{"formula": "Al2Pt", "sg": "Fm-3m", "case": "solute Ge atoms, chemical potentials bounded by the elemental phases or spontaneous vacancy formation, competing compounds not considered", "xc": "RPBE on r2SCAN geometries", "remark": "the same calculation in r2SCAN missed its lab check", "equilibrium activation energy of diffusion by Al vacancies, from its most stable site (Pt-rich) [eV]": 1.73, "equilibrium activation energy of diffusion by Al vacancies, from its most stable site (Al-rich) [eV]": 4.40}
{"formula": "SiMe3Cl adsorbed on hydroxylated monoclinic ZrO2(001), with 7.5 bridging OH per nm²", "case": "coverage 0.93 per nm², intact", "xc": "r2SCAN+rVV10", "remark": "at best metastable, as a reacted form is lower in r2SCAN+rVV10", "shortest bond from adsorbate Cl to surface Zr [Å]": 3.20, "shortest hydrogen bond (O-H···Cl, from the surface's H to the acceptor) [Å]": 2.52, "largest change in Si-Cl bond length on adsorption [Å]": 0.043}
{"formula": "a-HfO2 with OH coverage of 6.7 nm⁻²", "case": "intact adsorbed tBuNH2, θ = 0.84 nm⁻²", "xc": "r2SCAN on r2SCAN+rVV10 geometries", "remark": "one small patch, and a learned potential made the glass", "shift of the vacuum level by the adsorbate (relative to the adsorbate-free surface) [eV]": -0.38}
{"formula": "the aqueous cleavage of the Ge-Si bond of Ge(OH)3-SiH3 (a cluster model of SiGe) by HF2⁻ with NH4⁺", "case": "3 further explicit waters, etchant at 1 mol/L, its parts already together, a second alternative to the lowest path found, associative path", "xc": "PBE0-D3(BJ)/SMD//B3LYP-D4", "remark": "this method missed its lab check; a structure keeps a stray imaginary mode; ωB97M-V's barriers for Ge and SiGe are far above those from measured etch rates", "Gibbs energy barrier at 25 °C (largest rise from the reactants or any minimum reached first) [kJ/mol]": 160.7}
{"formula": "α-Al2O3", "case": "Mg_{Al}-V_{O} associate, net magnetization 0 μB (q = +1), 1 μB (q = 0)", "xc": "r2SCAN + one-dimensional multiphonon theory with HSE06 coupling", "remark": "from an extrapolated curve; other routes probably dominate; such values missed their lab check badly, and real capture can be far faster", "direct multiphonon capture cross-section at 300 K (electron capture at charge +1) [cm²]": 5.1e-21}
{"formula": "zinc blende AsGa", "sg": "F-43m", "case": "Cu_{Ga}-S_{As} associate, most stable geometry for each charge state", "xc": "DD-r2SCAN", "lowest principal value of the elastic dipole (positive if it expands the crystal) (charge -1, Fermi level at the valence band top) [eV]": -4.9, "middle principal value of the elastic dipole (positive if it expands the crystal) (charge -1, Fermi level at the valence band top) [eV]": -4.6, "highest principal value of the elastic dipole (positive if it expands the crystal) (charge -1, Fermi level at the valence band top) [eV]": -4.6}
{"formula": "β-N4Si3", "case": "Re_{Si}, charge 0, spin 1/2, about Cs symmetry, nucleus: Si with 4 N at 1.72 to 1.74 Å, 3.31 Å from the atom with the most spin, mean of 2 alike", "xc": "DD-PBE0 on HSE06 geometries", "net spin on the atom (in its Voronoi cell) [electrons]": 0.008}
{"formula": "a single Pb adatom on Ru(0001)", "xc": "r2SCAN+rVV10", "remark": "this method missed its lab check on metal adatoms", "adsorption energy from the free atom (negative if bound) [eV]": -4.344}
{"formula": "wurtzite ZnO with 8.33% Ca on the cation sublattice", "case": "(0001)-oriented film at -2% epitaxial strain, biaxial, one Zn44Ca4O48 special quasirandom structure, uniform switching through the hexagonal layered (h-BN-type) phase", "xc": "r2SCAN+rVV10", "volume per cation site (at the transition state) [Å³]": 23.43, "c/a ratio (at the transition state)": 1.642, "calculated band gap (at the transition state) [eV]": 1.48}
{"formula": "surface reaction N2H4(ads) → 2 NH2(ads) on Rh(211) with 1.7 preadsorbed acetylacetonate ligands per nm²", "case": "1.78 nm² cell, acac: acetylacetonate", "xc": "rev-vdW-DF2", "remark": "this method missed its lab check on clean surfaces' barriers; the clean surface's cell may differ in width", "energy of the transition state less that on the clean surface, both relative to the gas [eV]": 0.07}
{"formula": "*NH3 → *NH2 + *H on PF3*-precovered Mo(110), 3.6 PF3* nm⁻²", "case": "cell cross-section 1.12 nm^2", "xc": "harmonic transition-state theory on r2SCAN+rVV10//rev-vdW-DF2", "remark": "the same calculation in rev-vdW-DF2 missed its lab check on clean surfaces' barriers", "log10 of the forward rate constant in s⁻¹ (200 °C)": 4.5, "log10 of the forward rate constant in s⁻¹ (300 °C)": 5.9, "log10 of the forward rate constant in s⁻¹ (400 °C)": 6.9, "log10 of the backward rate constant in s⁻¹ (300 °C, per site at unit coverages)": -0.1}
{"formula": "amorphous In-Zn oxide (In:Zn = 1:2)", "case": "O atom (bonded to 1 In and 2 Zn; 3.99 Å from the defect) at an O vacancy holding one H (charge +1; as H on metal; the missing O was bonded to 1 In and 3 Zn; nearest metals Zn at 1.7 Å, Zn at 2.0 Å, Zn at 2.3 Å, In at 2.8 Å and In at 3.1 Å)", "xc": "r²SCAN", "remark": "such values missed their lab check; a learned potential made the glass; includes a lasting rearrangement of the glass", "quadrupole coupling C_Q of ¹⁷O [MHz]": 4.32, "field-gradient asymmetry η": 0.34}
{"formula": "bare (110)-oriented tungsten surface", "case": "ordered monolayer of the carboxylic acid C13H10O2 (R-COOH → RCOO* + ½ H2, R = biphenyl-4-yl)", "xc": "r2SCAN+rVV10 on rev-vdW-DF2 geometries", "remark": "not checked against measurements; a small difference, which magnifies errors; at one density or more, a carboxylate has bent over, and binds through its carbon too", "reaction energy per added molecule (on going from 3.54 to 4.04 per nm², negative if favourable) [eV]": -2.6}
{"formula": "HfO2 on Si(001)", "case": "Si atom (bonded to 4 Si at 2.41 to 2.54 Å; 0.8 Å from the defect's centre; 4.0 Å into the Si from the interface) at a Si vacancy (charge -1; spin moment 1 μB; 4.6 Å into the Si from the interface) in a stack", "xc": "r2SCAN ΔSCF on HSE06 geometries", "remark": "atoms' shifts narrowly missed their lab check; one small model of the interface; the mean of any spin-split line; atoms move off their sites; the frozen core made Si's shifts 12% too large in test molecules", "core-level Si 2p binding-energy shift (relative to the same atom without the defect) [eV]": 0.38}
{"formula": "indium zinc oxide (amorphous, 1 In per 3 Zn)", "case": "O atom (of a hydroxyl; neighbours Zn at 2.06 Å (which has 4 O), Zn at 2.07 Å (4 O), In at 2.18 Å (6 O); H at 0.979 Å; 0.98 Å from the defect) at interstitial H (charge +1; as a hydroxyl; nearest metals Zn at 2.3 Å, Zn at 2.5 Å, Zn at 2.5 Å, Zn at 2.5 Å and In at 2.6 Å), broadened by 1 eV, energy scale aligned to the experimental peak of ZnO", "xc": "r2SCAN with a full core hole", "remark": "not checked against measurements; a learned potential made the glass", "peak cross-section of the O K-edge absorption (1st of 2 peaks) [Mb]": 0.96, "peak cross-section of the O K-edge absorption (2nd of 2 peaks) [Mb]": 1.32}
{"formula": "hydroxylated wurtzite ZnO(0001), with 5.6 bridging OH per nm²", "case": "ordered monolayer of the silanetriol C4H12O3Si (O-H* + R-Si(OH)3 → O-Si(OH)2R* + H2O, R = butyl), 3.7 molecules per nm², 2 per cell", "xc": "rev-vdW-DF2", "remark": "this kind of calculation missed its lab check; the polar slab has an unscreened field; such changes were mostly too negative; the silanes aren't cross-linked; protons moved, so the layer isn't quite the equation's product; includes a rearrangement of the surface", "change in work function on coating (the step in the vacuum level, with no band bending) [eV]": 2.06}
{"formula": "hexagonal GaN", "case": "Fe_{Ga}-In_{Ga} associate, charge +1, spin 2, about Cs symmetry, nucleus: Ga with 4 N at 1.93 to 1.96 Å, 3.24 Å from the atom with the most spin, mean of 2 alike", "xc": "HSE", "quadrupole coupling eQVzz/h of ⁶⁹Ga [MHz]": 11.4, "field-gradient asymmetry η": 0.75, "net spin on the atom (in its Voronoi cell) [electrons]": 0.014, "net s spin on the atom (in its PAW sphere) [electrons]": 0.003, "net p spin on the atom (in its PAW sphere) [electrons]": 0.011, "net d spin on the atom (in its PAW sphere) [electrons]": 0.001}
{"formula": "substrate-free ZrO2 film 6 cation layers thick, cut parallel to the (-111) plane of the monoclinic P21/c crystal", "case": "bare film, 1 Zr replaced by Hf per 44 Å², dopants one cation layer below the surface", "xc": "one-shot HSE06 on r2SCAN+rVV10 orbitals and geometries", "remark": "the same calculation in r2SCAN+rVV10 missed its lab check", "segregation energy from the film's middle (negative if favorable) [eV per Hf]": 0.006}
{"formula": "the reaction Al(CH3CH(CH2)CH3)2(iPr-amd)* → Al(CH3CH(CH2)CH3)2* + iPr-amd* on Al-terminated Ni2Al3(10-11)", "case": "iPr-amd: N,N'-diisopropylacetamidinate", "xc": "optB88-vdW//rev-vdW-DF2", "remark": "the same calculation in rev-vdW-DF2 missed its lab check; the barrier may be far too high, as the path may not begin at the reactant's lowest pose", "activation barrier from the adsorbed reactant [eV]": 0.66, "energy of the transition state relative to the gas-phase reactant [eV]": -1.18}
{"formula": "indium gallium oxide (amorphous, 3 In per 1 Ga)", "case": "O atom (bonded to 2 In and 1 Ga; 3.13 Å from the defect) at an O vacancy (charge 0; the missing O was bonded to 3 In; nearest metals In at 1.6 Å, In at 2.2 Å, In at 2.6 Å, In at 2.8 Å and Ga at 3.0 Å)", "xc": "r²SCAN", "remark": "not checked against measurements; a learned potential made the glass; with the core hole its sign may differ", "initial-state O 1s binding-energy shift (relative to its element's mean in the defect-free film) [eV]": 0.16, "initial-state O 1s binding-energy shift (relative to the same atom without the defect) [eV]": 0.17}
{"formula": "In2O3 in the amorphous state", "case": "In atom (with a share of the trapped electrons; neighbours O at 2.07, 2.07, 2.23 and 2.47 Å; nearest metal In at 2.84 Å; 1.63 Å from the defect) at an O vacancy with one H 2.1 Å away (charge -1; as H on metal; the missing O was bonded to 3 In; the metals nearest to the vacant site are In at 1.6 Å, In at 1.8 Å, In at 2.1 Å, In at 3.6 Å and In at 3.8 Å)", "xc": "HSE06 ΔSCF on r2SCAN geometries", "remark": "not checked against measurements; a learned potential made the glass; it may ionize in a larger cell; metals trap two of the electrons, and in HSE06 such forms are almost never as stable as charge +1; without the cell's charged background, about 0.2 eV higher per unit of positive charge", "core-level In 3d binding-energy shift (relative to its element's mean in the defect-free film) [eV]": -0.49}
{"formula": "N2OSi2", "sg": "Cmc21", "case": "S_{i}, at the energy minimum of the migration path", "xc": "GGA-PBEsol", "remark": "a rival form or path lies close; not checked against measurements", "relaxation volume (charge 0) [Å³]": 5.2}
{"formula": "amorphous In-Ga-Zn oxide (In:Ga:Zn = 1:2:1)", "case": "O atom (bonded to 2 In, 1 Ga and 1 Zn; 2.68 Å from the defect) at an O vacancy (charge 0; the missing O was bonded to 2 In and 1 Ga; nearest metals Zn at 1.5 Å, Ga at 1.8 Å, In at 2.2 Å, In at 2.4 Å and In at 3.7 Å)", "xc": "LAK on r2SCAN geometries", "remark": "such values missed their lab check; a learned potential made the glass; the sign means little, as η is near 1", "quadrupole coupling C_Q of ¹⁷O [MHz]": -3.82}
{"formula": "cubic diamond (C)", "case": "Al_{C}-V_{C} associate, charge -2, spin 1/2, about C2h symmetry, nucleus: C with 4 C at 1.53 to 1.55 Å, 2.44 Å from the atom with the most spin, mean of 4 alike", "xc": "DD-PBE0 on HSE06 geometries", "isotropic ¹³C hyperfine coupling a [MHz]": 8.84, "axial ¹³C hyperfine coupling b (A∥ = a + 2b) [MHz]": 1.87, "net spin on the atom (in its Voronoi cell) [electrons]": 0.013}